Calculated properties

* Pb3La2Sn3S12 (Pmc21, orthorhombic), (1 0 2) slab: r²SCAN+rVV10 (remark: perhaps lowered by a distortion) surface energy 0.61 J/m²
* BaPbTi2O6 (Amm2, orthorhombic): r²SCAN average volume per atom 12.8 Å3/atom
* lutetia (R-3c, rhombohedral), (10-14) slab: r²SCAN surface energy 1.62 J/m²
* Bi2CuI7 (P1, triclinic), (1 -1 1) slab: r²SCAN+rVV10 surface energy 0.22 J/m²
* ordered Mg0.75Hg0.25Se (P-43m, cubic): derived from AMSET without the carriers' screening of phonons (r²SCAN's bands fitted to HSE06's, with spin-orbit coupling), and from the phonons' Boltzmann equation (r²SCAN+rVV10) figure of merit zT at 900 K and optimal electron doping, with κ_l scaled from its 300 K value 0.3
* Pd3P4S2 (P21/c, monoclinic): r²SCAN+rVV10 formation energy from the elements -0.49 eV per atom
* CuBSe2 (I-42d), temperature: 300: Boltzmann equation in PET-MAD, on a structure that the potential relaxed and DFT didn't average κ_L at 300 K (MLIP, BTE) 6.48 W/m·K, κ_ph at 300 K along the most thermally conductive direction, from the BTE using a machine learning potential (MLP) 6.93 W/m·K, κ_L along the lowest-κ direction at 300 K (MLIP, BTE) 6.25 W/m·K, lattice thermal conductivity anisotropy ratio κ_max/κ_min at 300 K (BTE, machine-learned potential) 1.11, mean lattice contribution to the thermal conductivity at 300 K with all elements monoisotopic (Boltzmann equation, machine-learnt potential) 6.68 W/m·K, avg. phonon linewidth/frequency (300 K, BTE, ML potential) 1.44 %
* La2Bi12O14(TeO3)4TeSe2 (Fmm2): HSE06 calculated band gap 1.20 eV